Relaxed structures from a DFT study of an adlayer of IrCp on Ir(100)

They can include metastable forms and reference structures, such as a clean host or a free molecule. Learned potentials proposed many of the starting structures, and made any amorphous part.

A slab (C15H15Ir128), relaxed in rev-vdW-DF2 with the first 75 atoms held:
158
Lattice="13.643 0 0 0 13.643 0 0 0 27.5" pbc="T T F"
Ir 0 0 6
Ir 2.729 0 6
Ir 5.457 0 6
Ir 8.186 0 6
Ir 10.914 0 6
Ir 0 2.729 6
Ir 2.729 2.729 6
Ir 5.457 2.729 6
Ir 8.186 2.729 6
Ir 10.914 2.729 6
Ir 0 5.457 6
Ir 2.729 5.457 6
Ir 5.457 5.457 6
Ir 8.186 5.457 6
Ir 10.914 5.457 6
Ir 0 8.186 6
Ir 2.729 8.186 6
Ir 5.457 8.186 6
Ir 8.186 8.186 6
Ir 10.914 8.186 6
Ir 0 10.914 6
Ir 2.729 10.914 6
Ir 5.457 10.914 6
Ir 8.186 10.914 6
Ir 10.914 10.914 6
Ir 1.364 1.364 7.929
Ir 4.093 1.364 7.929
Ir 6.822 1.364 7.929
Ir 9.55 1.364 7.929
Ir 12.279 1.364 7.929
Ir 1.364 4.093 7.929
Ir 4.093 4.093 7.929
Ir 6.822 4.093 7.929
Ir 9.55 4.093 7.929
Ir 12.279 4.093 7.929
Ir 1.364 6.822 7.929
Ir 4.093 6.822 7.929
Ir 6.822 6.822 7.929
Ir 9.55 6.822 7.929
Ir 12.279 6.822 7.929
Ir 1.364 9.55 7.929
Ir 4.093 9.55 7.929
Ir 6.822 9.55 7.929
Ir 9.55 9.55 7.929
Ir 12.279 9.55 7.929
Ir 1.364 12.279 7.929
Ir 4.093 12.279 7.929
Ir 6.822 12.279 7.929
Ir 9.55 12.279 7.929
Ir 12.279 12.279 7.929
Ir 0 0 9.859
Ir 2.729 0 9.859
Ir 5.457 0 9.859
Ir 8.186 0 9.859
Ir 10.914 0 9.859
Ir 0 2.729 9.859
Ir 2.729 2.729 9.859
Ir 5.457 2.729 9.859
Ir 8.186 2.729 9.859
Ir 10.914 2.729 9.859
Ir 0 5.457 9.859
Ir 2.729 5.457 9.859
Ir 5.457 5.457 9.859
Ir 8.186 5.457 9.859
Ir 10.914 5.457 9.859
Ir 0 8.186 9.859
Ir 2.729 8.186 9.859
Ir 5.457 8.186 9.859
Ir 8.186 8.186 9.859
Ir 10.914 8.186 9.859
Ir 0 10.914 9.859
Ir 2.729 10.914 9.859
Ir 5.457 10.914 9.859
Ir 8.186 10.914 9.859
Ir 10.914 10.914 9.859
Ir 1.357 1.349 11.807
Ir 4.1 1.381 11.808
Ir 6.829 1.358 11.795
Ir 9.551 1.366 11.814
Ir 12.272 1.371 11.797
Ir 1.372 4.094 11.825
Ir 4.094 4.095 11.806
Ir 6.813 4.093 11.819
Ir 9.552 4.092 11.819
Ir 12.278 4.093 11.815
Ir 1.357 6.827 11.801
Ir 4.094 6.813 11.817
Ir 6.821 6.821 11.782
Ir 9.55 6.831 11.819
Ir 12.285 6.813 11.796
Ir 4.098 9.545 11.807
Ir 6.83 9.548 11.818
Ir 12.263 9.542 11.808
Ir 1.364 9.558 11.823
Ir 9.549 9.551 11.807
Ir 1.365 12.277 11.804
Ir 4.085 12.28 11.823
Ir 6.815 12.285 11.802
Ir 9.548 12.272 11.825
Ir 12.293 12.286 11.808
Ir 5.457 0.008 13.624
Ir 8.18 -0.001 13.628
Ir 10.923 0 13.624
Ir 0.001 2.719 13.624
Ir 8.178 2.724 13.627
Ir 10.918 2.725 13.631
Ir 0.002 5.463 13.628
Ir 8.178 5.465 13.622
Ir 10.918 5.465 13.627
Ir 2.729 8.183 13.623
Ir 5.464 8.178 13.624
Ir 13.636 8.185 13.623
Ir 5.46 10.914 13.624
Ir 2.731 0.012 13.676
Ir 13.636 0.006 13.681
Ir 2.729 2.717 13.678
Ir 5.466 2.72 13.678
Ir 2.723 5.468 13.678
Ir 5.469 5.469 13.676
Ir 8.174 8.176 13.677
Ir 10.924 8.18 13.68
Ir 2.736 10.905 13.675
Ir 8.176 10.923 13.676
Ir 10.926 10.916 13.676
Ir 13.63 10.909 13.674
Ir 4.089 4.093 15.431
Ir 9.537 9.53 15.431
Ir 1.362 12.292 15.431
H 5.901 5.633 17.221
H 3.269 6.275 17.231
H 9.354 7.241 17.232
H 7.268 8.997 17.204
H 1.346 0.914 17.272
H 3.617 1.893 17.311
H 6.116 2.939 17.263
C 3.862 2.951 17.309
C 5.188 3.504 17.299
H 1.839 3.967 17.291
C 2.923 4.045 17.296
C 5.074 4.931 17.281
C 3.681 5.27 17.276
C 9.425 8.325 17.267
H 11.649 8.681 17.303
C 10.643 9.091 17.313
C 8.322 9.254 17.258
H 0.038 10.365 17.268
H 2.738 10.387 17.256
C 10.291 10.482 17.335
C 8.864 10.584 17.3
C 0.664 11.253 17.305
C 2.095 11.263 17.299
H 10.984 11.318 17.327
H 8.292 11.507 17.263
C 0.207 12.613 17.296
C 2.534 12.629 17.286
H 12.816 12.949 17.276
H 3.569 12.959 17.254
C 1.364 13.471 17.287

A slab (C15H15Ir128), relaxed in rev-vdW-DF2 with the first 75 atoms held:
158
Lattice="13.643 0 0 0 13.643 0 0 0 27.5" pbc="T T F"
Ir 0 0 6
Ir 2.729 0 6
Ir 5.457 0 6
Ir 8.186 0 6
Ir 10.914 0 6
Ir 0 2.729 6
Ir 2.729 2.729 6
Ir 5.457 2.729 6
Ir 8.186 2.729 6
Ir 10.914 2.729 6
Ir 0 5.457 6
Ir 2.729 5.457 6
Ir 5.457 5.457 6
Ir 8.186 5.457 6
Ir 10.914 5.457 6
Ir 0 8.186 6
Ir 2.729 8.186 6
Ir 5.457 8.186 6
Ir 8.186 8.186 6
Ir 10.914 8.186 6
Ir 0 10.914 6
Ir 2.729 10.914 6
Ir 5.457 10.914 6
Ir 8.186 10.914 6
Ir 10.914 10.914 6
Ir 1.364 1.364 7.929
Ir 4.093 1.364 7.929
Ir 6.822 1.364 7.929
Ir 9.55 1.364 7.929
Ir 12.279 1.364 7.929
Ir 1.364 4.093 7.929
Ir 4.093 4.093 7.929
Ir 6.822 4.093 7.929
Ir 9.55 4.093 7.929
Ir 12.279 4.093 7.929
Ir 1.364 6.822 7.929
Ir 4.093 6.822 7.929
Ir 6.822 6.822 7.929
Ir 9.55 6.822 7.929
Ir 12.279 6.822 7.929
Ir 1.364 9.55 7.929
Ir 4.093 9.55 7.929
Ir 6.822 9.55 7.929
Ir 9.55 9.55 7.929
Ir 12.279 9.55 7.929
Ir 1.364 12.279 7.929
Ir 4.093 12.279 7.929
Ir 6.822 12.279 7.929
Ir 9.55 12.279 7.929
Ir 12.279 12.279 7.929
Ir 0 0 9.859
Ir 2.729 0 9.859
Ir 5.457 0 9.859
Ir 8.186 0 9.859
Ir 10.914 0 9.859
Ir 0 2.729 9.859
Ir 2.729 2.729 9.859
Ir 5.457 2.729 9.859
Ir 8.186 2.729 9.859
Ir 10.914 2.729 9.859
Ir 0 5.457 9.859
Ir 2.729 5.457 9.859
Ir 5.457 5.457 9.859
Ir 8.186 5.457 9.859
Ir 10.914 5.457 9.859
Ir 0 8.186 9.859
Ir 2.729 8.186 9.859
Ir 5.457 8.186 9.859
Ir 8.186 8.186 9.859
Ir 10.914 8.186 9.859
Ir 0 10.914 9.859
Ir 2.729 10.914 9.859
Ir 5.457 10.914 9.859
Ir 8.186 10.914 9.859
Ir 10.914 10.914 9.859
Ir 1.37 1.357 11.802
Ir 4.1 1.362 11.823
Ir 6.821 1.364 11.805
Ir 9.535 1.357 11.808
Ir 12.281 1.372 11.824
Ir 1.349 4.087 11.807
Ir 4.086 4.108 11.813
Ir 6.827 4.078 11.812
Ir 9.565 4.099 11.808
Ir 12.277 4.092 11.805
Ir 1.381 6.829 11.807
Ir 4.094 6.823 11.804
Ir 6.814 6.823 11.823
Ir 9.545 6.829 11.802
Ir 12.278 6.814 11.824
Ir 4.091 9.543 11.818
Ir 1.357 9.559 11.796
Ir 6.829 9.556 11.803
Ir 9.551 9.551 11.809
Ir 12.278 9.552 11.815
Ir 1.363 12.278 11.808
Ir 4.085 12.272 11.802
Ir 6.823 12.287 11.819
Ir 9.557 12.27 11.798
Ir 12.279 12.276 11.815
Ir 0.005 0.002 13.627
Ir 10.906 0 13.622
Ir 2.724 2.733 13.62
Ir 8.189 5.453 13.621
Ir 0.009 8.185 13.621
Ir 8.185 8.188 13.627
Ir 10.91 8.183 13.628
Ir 0.004 10.914 13.631
Ir 2.724 10.911 13.626
Ir 5.457 10.915 13.621
Ir 8.189 10.919 13.627
Ir 10.911 10.915 13.631
Ir 2.73 13.64 13.627
Ir 0.01 2.724 13.678
Ir 5.454 2.742 13.675
Ir 8.196 2.732 13.679
Ir 10.899 2.726 13.675
Ir 5.46 5.448 13.677
Ir 0.014 5.46 13.675
Ir 2.718 5.456 13.68
Ir 10.903 5.461 13.678
Ir 2.72 8.196 13.675
Ir 5.466 8.197 13.673
Ir 5.449 13.633 13.674
Ir 8.194 13.637 13.679
Ir 6.817 1.34 15.432
Ir 12.293 4.099 15.431
Ir 4.077 6.833 15.432
H 4.584 0.614 17.202
H 5.902 8.369 17.219
H 3.284 9.063 17.186
H 6.789 12.662 17.201
C 6.783 0.104 17.252
H 8.977 0.617 17.292
C 5.617 0.948 17.259
C 7.944 0.956 17.305
H 13.162 1.959 17.268
C 6.06 2.311 17.32
C 7.491 2.317 17.347
H 10.532 2.573 17.286
C 12.742 2.961 17.296
H 5.42 3.188 17.296
C 11.348 3.289 17.315
C 13.486 4.193 17.277
H 0.926 4.281 17.25
H 3.531 4.678 17.349
C 11.22 4.715 17.305
H 10.289 5.276 17.273
C 12.54 5.281 17.281
C 3.807 5.729 17.33
H 6.064 5.678 17.312
C 5.144 6.256 17.325
H 12.773 6.343 17.253
H 1.808 6.788 17.271
C 2.893 6.843 17.285
C 5.06 7.684 17.28
C 3.675 8.051 17.252
H 8.12 3.204 17.351

A slab (C15H15Ir128), relaxed in rev-vdW-DF2 with the first 75 atoms held:
158
Lattice="13.643 0 0 0 13.643 0 0 0 27.5" pbc="T T F"
Ir 0 0 6
Ir 2.729 0 6
Ir 5.457 0 6
Ir 8.186 0 6
Ir 10.914 0 6
Ir 0 2.729 6
Ir 2.729 2.729 6
Ir 5.457 2.729 6
Ir 8.186 2.729 6
Ir 10.914 2.729 6
Ir 0 5.457 6
Ir 2.729 5.457 6
Ir 5.457 5.457 6
Ir 8.186 5.457 6
Ir 10.914 5.457 6
Ir 0 8.186 6
Ir 2.729 8.186 6
Ir 5.457 8.186 6
Ir 8.186 8.186 6
Ir 10.914 8.186 6
Ir 0 10.914 6
Ir 2.729 10.914 6
Ir 5.457 10.914 6
Ir 8.186 10.914 6
Ir 10.914 10.914 6
Ir 1.364 1.364 7.929
Ir 4.093 1.364 7.929
Ir 6.822 1.364 7.929
Ir 9.55 1.364 7.929
Ir 12.279 1.364 7.929
Ir 1.364 4.093 7.929
Ir 4.093 4.093 7.929
Ir 6.822 4.093 7.929
Ir 9.55 4.093 7.929
Ir 12.279 4.093 7.929
Ir 1.364 6.822 7.929
Ir 4.093 6.822 7.929
Ir 6.822 6.822 7.929
Ir 9.55 6.822 7.929
Ir 12.279 6.822 7.929
Ir 1.364 9.55 7.929
Ir 4.093 9.55 7.929
Ir 6.822 9.55 7.929
Ir 9.55 9.55 7.929
Ir 12.279 9.55 7.929
Ir 1.364 12.279 7.929
Ir 4.093 12.279 7.929
Ir 6.822 12.279 7.929
Ir 9.55 12.279 7.929
Ir 12.279 12.279 7.929
Ir 0 0 9.859
Ir 2.729 0 9.859
Ir 5.457 0 9.859
Ir 8.186 0 9.859
Ir 10.914 0 9.859
Ir 0 2.729 9.859
Ir 2.729 2.729 9.859
Ir 5.457 2.729 9.859
Ir 8.186 2.729 9.859
Ir 10.914 2.729 9.859
Ir 0 5.457 9.859
Ir 2.729 5.457 9.859
Ir 5.457 5.457 9.859
Ir 8.186 5.457 9.859
Ir 10.914 5.457 9.859
Ir 0 8.186 9.859
Ir 2.729 8.186 9.859
Ir 5.457 8.186 9.859
Ir 8.186 8.186 9.859
Ir 10.914 8.186 9.859
Ir 0 10.914 9.859
Ir 2.729 10.914 9.859
Ir 5.457 10.914 9.859
Ir 8.186 10.914 9.859
Ir 10.914 10.914 9.859
Ir 1.364 1.365 11.805
Ir 4.078 1.359 11.812
Ir 6.823 1.371 11.823
Ir 9.556 1.357 11.803
Ir 12.287 1.363 11.819
Ir 1.362 4.086 11.823
Ir 4.108 4.1 11.813
Ir 6.823 4.091 11.804
Ir 9.543 4.095 11.818
Ir 12.272 4.101 11.802
Ir 1.357 6.816 11.802
Ir 4.087 6.837 11.807
Ir 6.828 6.805 11.807
Ir 9.558 6.829 11.796
Ir 12.278 6.822 11.808
Ir 1.371 9.548 11.823
Ir 12.276 9.55 11.815
Ir 4.092 9.551 11.805
Ir 6.814 9.551 11.824
Ir 9.552 9.551 11.815
Ir 1.357 12.294 11.808
Ir 4.099 12.264 11.808
Ir 6.829 12.284 11.803
Ir 9.551 12.278 11.809
Ir 12.27 12.272 11.797
Ir 8.188 0.001 13.628
Ir 10.915 2.729 13.621
Ir 2.733 5.461 13.62
Ir 10.911 5.461 13.626
Ir 13.64 5.456 13.627
Ir 0.002 8.181 13.627
Ir 8.185 8.177 13.622
Ir 10.914 8.182 13.631
Ir 0 10.923 13.622
Ir 8.183 10.919 13.628
Ir 10.915 10.918 13.631
Ir 5.453 13.639 13.621
Ir 10.919 13.639 13.627
Ir 2.741 2.732 13.676
Ir 5.448 2.725 13.677
Ir 8.197 2.719 13.673
Ir 13.634 2.737 13.674
Ir 5.456 5.467 13.68
Ir 8.196 5.466 13.676
Ir 2.723 8.175 13.677
Ir 5.459 8.172 13.676
Ir 2.725 10.93 13.675
Ir 5.46 10.925 13.679
Ir 2.732 13.633 13.679
Ir 13.636 13.634 13.678
Ir 1.34 1.367 15.432
Ir 6.831 4.107 15.432
Ir 4.098 9.536 15.431
C 0.1 1.392 17.25
H 12.658 1.39 17.197
H 8.393 2.3 17.215
H 0.617 3.589 17.216
H 9.047 4.929 17.195
H 4.366 7.261 17.243
H 3.195 0.043 17.345
C 0.948 0.228 17.296
C 2.311 0.676 17.344
C 2.309 2.107 17.326
H 5.705 2.096 17.3
C 0.948 2.555 17.267
H 3.189 2.744 17.31
C 6.269 3.025 17.318
C 7.696 3.131 17.278
C 5.721 4.354 17.327
C 8.041 4.522 17.257
H 4.666 4.614 17.345
C 6.822 5.285 17.29
H 6.751 6.369 17.281
C 4.23 8.339 17.274
H 1.984 8.56 17.252
C 2.966 9.025 17.29
H 6.345 9.148 17.265
C 5.274 9.333 17.286
C 3.229 10.433 17.314
C 4.648 10.627 17.31
H 2.475 11.215 17.284
H 5.165 11.582 17.286
H 0.606 12.84 17.276

A slab (C20H20Ir129), relaxed in rev-vdW-DF2 with the first 75 atoms held:
169
Lattice="13.643 0 0 0 13.643 0 0 0 27.5" pbc="T T F"
Ir 0 0 6
Ir 2.729 0 6
Ir 5.457 0 6
Ir 8.186 0 6
Ir 10.914 0 6
Ir 0 2.729 6
Ir 2.729 2.729 6
Ir 5.457 2.729 6
Ir 8.186 2.729 6
Ir 10.914 2.729 6
Ir 0 5.457 6
Ir 2.729 5.457 6
Ir 5.457 5.457 6
Ir 8.186 5.457 6
Ir 10.914 5.457 6
Ir 0 8.186 6
Ir 2.729 8.186 6
Ir 5.457 8.186 6
Ir 8.186 8.186 6
Ir 10.914 8.186 6
Ir 0 10.914 6
Ir 2.729 10.914 6
Ir 5.457 10.914 6
Ir 8.186 10.914 6
Ir 10.914 10.914 6
Ir 1.364 1.364 7.929
Ir 4.093 1.364 7.929
Ir 6.822 1.364 7.929
Ir 9.55 1.364 7.929
Ir 12.279 1.364 7.929
Ir 1.364 4.093 7.929
Ir 4.093 4.093 7.929
Ir 6.822 4.093 7.929
Ir 9.55 4.093 7.929
Ir 12.279 4.093 7.929
Ir 1.364 6.822 7.929
Ir 4.093 6.822 7.929
Ir 6.822 6.822 7.929
Ir 9.55 6.822 7.929
Ir 12.279 6.822 7.929
Ir 1.364 9.55 7.929
Ir 4.093 9.55 7.929
Ir 6.822 9.55 7.929
Ir 9.55 9.55 7.929
Ir 12.279 9.55 7.929
Ir 1.364 12.279 7.929
Ir 4.093 12.279 7.929
Ir 6.822 12.279 7.929
Ir 9.55 12.279 7.929
Ir 12.279 12.279 7.929
Ir 0 0 9.859
Ir 2.729 0 9.859
Ir 5.457 0 9.859
Ir 8.186 0 9.859
Ir 10.914 0 9.859
Ir 0 2.729 9.859
Ir 2.729 2.729 9.859
Ir 5.457 2.729 9.859
Ir 8.186 2.729 9.859
Ir 10.914 2.729 9.859
Ir 0 5.457 9.859
Ir 2.729 5.457 9.859
Ir 5.457 5.457 9.859
Ir 8.186 5.457 9.859
Ir 10.914 5.457 9.859
Ir 0 8.186 9.859
Ir 2.729 8.186 9.859
Ir 5.457 8.186 9.859
Ir 8.186 8.186 9.859
Ir 10.914 8.186 9.859
Ir 0 10.914 9.859
Ir 2.729 10.914 9.859
Ir 5.457 10.914 9.859
Ir 8.186 10.914 9.859
Ir 10.914 10.914 9.859
Ir 1.372 1.361 11.822
Ir 4.092 1.365 11.802
Ir 6.807 1.358 11.812
Ir 9.553 1.372 11.822
Ir 12.284 1.356 11.801
Ir 1.358 4.107 11.811
Ir 4.098 4.079 11.811
Ir 6.836 4.098 11.812
Ir 9.549 4.092 11.802
Ir 12.263 4.087 11.805
Ir 1.365 6.822 11.802
Ir 4.079 6.817 11.811
Ir 6.816 6.836 11.812
Ir 9.556 6.807 11.812
Ir 12.295 6.828 11.806
Ir 1.361 9.543 11.823
Ir 6.823 9.55 11.802
Ir 4.108 9.556 11.812
Ir 9.543 9.553 11.822
Ir 12.274 9.558 11.802
Ir 1.356 12.273 11.801
Ir 4.087 12.295 11.806
Ir 6.827 12.263 11.805
Ir 9.558 12.284 11.801
Ir 12.279 12.279 11.805
Ir 10.918 0.001 13.627
Ir 13.639 2.733 13.618
Ir 5.457 5.457 13.618
Ir 10.919 8.182 13.618
Ir 2.733 10.918 13.618
Ir 10.914 10.918 13.626
Ir 13.639 10.914 13.627
Ir 0.001 13.639 13.627
Ir 8.182 13.639 13.618
Ir 2.725 2.741 13.673
Ir 5.465 2.733 13.676
Ir 8.173 2.725 13.673
Ir 10.925 2.723 13.674
Ir 2.734 5.449 13.675
Ir 8.182 5.465 13.677
Ir 10.926 5.46 13.675
Ir 13.632 5.455 13.675
Ir 2.742 8.189 13.673
Ir 5.451 8.182 13.678
Ir 8.19 8.174 13.674
Ir 13.633 8.191 13.675
Ir 5.455 10.926 13.675
Ir 8.193 10.925 13.673
Ir 2.723 13.633 13.675
Ir 5.46 13.632 13.676
Ir 4.089 1.344 15.434
Ir 9.571 4.09 15.434
Ir 1.345 6.822 15.434
Ir 6.822 9.573 15.434
H 1.879 0.567 17.218
H 10.364 1.882 17.213
H 11.875 4.139 17.223
H 12.698 6.76 17.241
H 0.561 9.02 17.231
H 8.991 10.52 17.201
H 6.646 11.885 17.207
H 4.132 12.694 17.239
C 4.094 0.136 17.272
H 6.272 0.737 17.302
C 2.899 0.938 17.271
C 5.225 1.03 17.309
C 3.292 2.316 17.311
C 4.722 2.376 17.333
H 7.762 2.618 17.284
C 9.99 2.902 17.269
H 2.619 3.167 17.273
H 5.32 3.284 17.32
C 8.612 3.292 17.316
C 10.79 4.099 17.264
H 0.748 4.628 17.288
C 8.549 4.722 17.337
C 9.894 5.227 17.305
H 7.641 5.32 17.33
H 3.293 5.59 17.308
C 1.038 5.676 17.302
C 2.382 6.184 17.326
H 10.186 6.274 17.295
C 0.14 6.803 17.273
C 2.317 7.613 17.313
H 5.734 7.586 17.347
H 8.423 7.878 17.292
C 0.937 8.002 17.278
H 3.167 8.287 17.277
C 6.272 8.531 17.343
C 7.696 8.684 17.32
C 5.683 9.842 17.306
H 4.62 10.071 17.3
C 7.998 10.083 17.265
C 6.754 10.805 17.257

A slab (C20H20Ir129), relaxed in rev-vdW-DF2 with the first 75 atoms held:
169
Lattice="13.643 0 0 0 13.643 0 0 0 27.5" pbc="T T F"
Ir 0 0 6
Ir 2.729 0 6
Ir 5.457 0 6
Ir 8.186 0 6
Ir 10.914 0 6
Ir 0 2.729 6
Ir 2.729 2.729 6
Ir 5.457 2.729 6
Ir 8.186 2.729 6
Ir 10.914 2.729 6
Ir 0 5.457 6
Ir 2.729 5.457 6
Ir 5.457 5.457 6
Ir 8.186 5.457 6
Ir 10.914 5.457 6
Ir 0 8.186 6
Ir 2.729 8.186 6
Ir 5.457 8.186 6
Ir 8.186 8.186 6
Ir 10.914 8.186 6
Ir 0 10.914 6
Ir 2.729 10.914 6
Ir 5.457 10.914 6
Ir 8.186 10.914 6
Ir 10.914 10.914 6
Ir 1.364 1.364 7.929
Ir 4.093 1.364 7.929
Ir 6.822 1.364 7.929
Ir 9.55 1.364 7.929
Ir 12.279 1.364 7.929
Ir 1.364 4.093 7.929
Ir 4.093 4.093 7.929
Ir 6.822 4.093 7.929
Ir 9.55 4.093 7.929
Ir 12.279 4.093 7.929
Ir 1.364 6.822 7.929
Ir 4.093 6.822 7.929
Ir 6.822 6.822 7.929
Ir 9.55 6.822 7.929
Ir 12.279 6.822 7.929
Ir 1.364 9.55 7.929
Ir 4.093 9.55 7.929
Ir 6.822 9.55 7.929
Ir 9.55 9.55 7.929
Ir 12.279 9.55 7.929
Ir 1.364 12.279 7.929
Ir 4.093 12.279 7.929
Ir 6.822 12.279 7.929
Ir 9.55 12.279 7.929
Ir 12.279 12.279 7.929
Ir 0 0 9.859
Ir 2.729 0 9.859
Ir 5.457 0 9.859
Ir 8.186 0 9.859
Ir 10.914 0 9.859
Ir 0 2.729 9.859
Ir 2.729 2.729 9.859
Ir 5.457 2.729 9.859
Ir 8.186 2.729 9.859
Ir 10.914 2.729 9.859
Ir 0 5.457 9.859
Ir 2.729 5.457 9.859
Ir 5.457 5.457 9.859
Ir 8.186 5.457 9.859
Ir 10.914 5.457 9.859
Ir 0 8.186 9.859
Ir 2.729 8.186 9.859
Ir 5.457 8.186 9.859
Ir 8.186 8.186 9.859
Ir 10.914 8.186 9.859
Ir 0 10.914 9.859
Ir 2.729 10.914 9.859
Ir 5.457 10.914 9.859
Ir 8.186 10.914 9.859
Ir 10.914 10.914 9.859
Ir 1.37 1.372 11.802
Ir 4.1 1.367 11.822
Ir 6.82 1.364 11.802
Ir 9.535 1.37 11.812
Ir 12.282 1.357 11.822
Ir 1.364 4.093 11.805
Ir 4.085 4.099 11.801
Ir 6.816 4.077 11.806
Ir 9.556 4.109 11.806
Ir 12.287 4.087 11.801
Ir 1.359 6.814 11.802
Ir 4.09 6.829 11.822
Ir 6.836 6.816 11.812
Ir 9.551 6.822 11.802
Ir 12.272 6.819 11.822
Ir 1.38 9.544 11.806
Ir 4.094 9.549 11.802
Ir 9.545 9.536 11.811
Ir 6.808 9.555 11.812
Ir 12.285 9.565 11.811
Ir 1.348 12.285 11.806
Ir 4.087 12.264 11.812
Ir 6.827 12.293 11.812
Ir 9.564 12.274 11.812
Ir 12.278 12.28 11.802
Ir 0.004 2.728 13.627
Ir 2.729 2.733 13.626
Ir 10.91 2.733 13.618
Ir -0.001 5.453 13.627
Ir 2.725 5.458 13.627
Ir 5.462 5.453 13.618
Ir 0.004 8.19 13.618
Ir 8.186 10.915 13.618
Ir 2.724 13.639 13.618
Ir 0.01 0.005 13.675
Ir 10.902 0.004 13.673
Ir 5.451 2.74 13.673
Ir 8.188 2.74 13.675
Ir 8.184 5.446 13.676
Ir 10.921 5.446 13.673
Ir 2.719 8.181 13.675
Ir 5.47 8.182 13.673
Ir 8.179 8.19 13.678
Ir 10.918 8.199 13.673
Ir 0.011 10.912 13.676
Ir 2.717 10.917 13.676
Ir 5.462 10.922 13.676
Ir 10.91 10.906 13.676
Ir 5.454 13.631 13.673
Ir 8.193 13.639 13.678
Ir 6.818 1.388 15.434
Ir 9.556 6.8 15.434
Ir 4.074 9.549 15.434
Ir 12.298 12.28 15.434
H 13.093 0.84 17.219
H 4.619 2.241 17.201
H 6.912 3.695 17.218
H 9.489 4.497 17.225
H 11.768 5.972 17.195
H 3.282 7.34 17.213
H 1.781 9.602 17.238
H 0.951 12.221 17.234
H 10.487 0.115 17.278
C 7.412 0.356 17.342
C 5.984 0.455 17.315
C 7.951 1.688 17.31
C 5.628 1.842 17.263
H 9.005 1.955 17.306
C 6.845 2.611 17.262
C 9.546 5.581 17.265
H 7.38 6.218 17.318
C 10.755 6.362 17.26
C 8.432 6.494 17.316
C 10.387 7.745 17.31
C 8.959 7.831 17.343
H 5.888 8.065 17.269
C 3.66 8.357 17.269
H 11.074 8.585 17.272
C 5.04 8.742 17.309
H 8.376 8.749 17.342
C 2.866 9.558 17.272
H 12.897 10.092 17.297
C 5.109 10.172 17.332
C 3.766 10.682 17.31
H 6.021 10.764 17.321
H 10.354 11.059 17.32
C 12.609 11.141 17.306
H 3.478 11.731 17.305
C 11.266 11.651 17.332
C 13.509 12.266 17.27
H 7.985 13.075 17.341
C 11.335 13.081 17.313
H 5.289 13.264 17.281
C 12.714 13.466 17.272
